LAK on r2SCAN geometries run on amorphous InGaZnO4, In atom (bonded to 5 O; to 6 O without the defect; 2.81 Å from the defect) at an O vacancy holding one H (charge -1; as H on metal; the missing O was bonded to 1 In, 1 Ga and 1 Zn; nearest metals In at 1.5 Å, Ga at 1.6 Å, Ga at 2.6 Å, Ga at 3.5 Å and Ga at 3.6 Å) (remark: such values missed their lab check, which had only other elements; a learned potential made the glass; the structure isn't a minimum in HSE06; metals trap two of the electrons, and in HSE06 such forms are almost never as stable as charge +1) finished: C_Q (e²qQ/h) of ¹¹⁵In = 309 MHz